Calculated properties

formula & symmetry & system & lab value & functional & remark & result \\
\hline
Ga4P2AsSb & Pmm2 & - & - & PBEsol+D3(BJ)-ATM+SOC & - & effective mass of electrons 0.08 m0 \\
Sr2MnO2Cl2 & I4/mmm, #139 & uniaxial strain ∥ [001]: -1.6% & - & MS1 & - & net magnetic moment μ 0.71 Bohr magnetons per atom \\
Li4OI2 & I4/mmm, #139 & - & - & PET-OMAD-S (machine-learned potential) & - & mean atomic volume 17.8 Å³ per atom \\
MgSiO3 (magnesium metasilicate) & R32, #155 & under 6 GPa pressure & MgSiO3 (enstatite, Pbca) at ambient pressure: band gap 8.8 eV (300 K, normal-incidence specular reflectance) & evGW0@r²SCAN & - & computed electronic band gap 9.04 eV \\
LaLuNSeF & C2/m, #12 & - & - & r²SCAN+SOC & - & formation energy from the elements -2.59 eV atom⁻¹ \\
LiTlZrF6 & P312, #149 & fixed LiTlTiF6 cell & - & HSE06+BSE & - & lowest direct exciton binding energy 1.656 eV; lowest dipole-allowed exciton energy 4.950 eV; refractive index at 589 nm including excitonic effects 1.730 \\
Ga4N2AsSb & Pmm2, #25 & - & - & DFT (PBEsol) & - & formation energy from the elements -0.03 eV atom⁻¹ \\
SnPb2ZnSeTe3 & Pm, #6 & - & - & r²SCAN+rVV10 & doubtful: it includes the strain energy of another functional's geometry & ΔE_mix vs. Amm2 Pb3ZnSeTe3 and Amm2 Sn3ZnSeTe3 -1.204 meV per atom \\
Ga3SnCN3 & Pm & - & - & PET-OMat-S (machine-learned potential) & - & mean atomic volume 13.0 Å³ per atom \\
hexagonal-diamond germanium & P63/mmc, #194 & +1.5% shear deformation between [0001] and [11-20] & - & rSCAN & - & strain energy E_s 0.713 meV per atom; shear stress τ 0.661 GPa \\
Hf2TaN2 & R-3m, #166 & - & - & hybrid DFT (HSE06) & - & formation energy from the elements -1.18 eV atom⁻¹ \\
ScCuIn & P63/mmc & - & - & HSEsol & - & computed electronic band gap 0.00 eV \\
Cs3Au2Br & Immm, #71 & - & - & DFT (r2SCAN) & - & maximum distance from Br to its first-shell neighbors 3.643 Å \\
Zn5S3SeTe & R3m, #160 & under biaxial strain of -1.5% in the (10-10) plane & - & BLYP & - & computed electronic band gap 0.25 eV \\
Ba2HfMnO6 & Fm-3m, #225 & - & - & WC & not the ground state & net magnetic moment μ 0.30 Bohr magnetons per atom \\
GeBi2S4 & R-3m & at 1.5 GPa & - & DFT (LDA) & - & mean atomic volume 22.2 Å³ per atom \\